Task: estimate the rev-vdW-DF2 with spin-orbit coupling result for a stack of MoSe2, MoSe2 and WSe2 (bottom to top) in AbA CaC BcB stacking (atomic planes listed from the bottom, A/B/C for anions, layers strained to share one in-plane unit cell) (remark: not checked against measurements).
Answer: CBM weight on layer 2 from the bottom 54 % and CBM weight on layer 3 from the bottom 22 %

Q: What does DFT (PBEsol) give for the step along [1-10] on the (110) surface of NiAl (Pm-3m) (unreconstructed, one layer high, from the vicinal (5 5 -1) surface with terraces 14.3 Å wide, second lowest-energy edge termination in PBEsol at midway chemical potentials, whose least coordinated atom is Ni with 7 neighbours, with 0.5 fewer Al atoms per period than the crystal and its terraces would have, for the Ni atom with 13 neighbours within 2.98 Å)?
A: The outward displacement from the bulk position normal to the vicinal surface is 0.08 Å, the average bond length change relative to bulk is 0.4 % and the centre of gravity of the occupied d states referenced to the Fermi energy is -2.04 eV.

Q: What does r2SCAN meta-GGA give for Ga-substituted Pbca Hf0.5Zr0.5O2 (antipolar orthorhombic), Ga/(all cations) = 6.25%, compensating O vacancy site fraction = 1.56% (in-plane cell vectors of the polar phase's (111) plane scaled by +2% biaxial strain, own orientation of lowest energy, one special quasi-random Hf15Zr15Ga2O63 cell) (remark: not checked against measurements)?
A: The energy difference from the polar Pca2_1 film, E − E_film(Pca2_1) is 9.6 meV per formula unit.

Q: What does harmonic transition-state theory on r²SCAN+rVV10//rev-vdW-DF2 give for the reaction Ru(C2H5)Cp(CO)2* → Ru(cyclo[CCHCHCHCH])(C2H5)(CO)2* + H* on Ru(0001) precovered with 10.1 O per nm² (A = 1.59 nm²) (remark: the same calculation in rev-vdW-DF2 missed its lab check on clean surfaces' barriers; any barrier to entering the layer is left out; may be too fast, as any rise to the separated fragments isn't counted)?
A: The log10 γ (reaction probability per gas-phase collision with the surface, no blocking by the layer, 300 °C) is -1.9.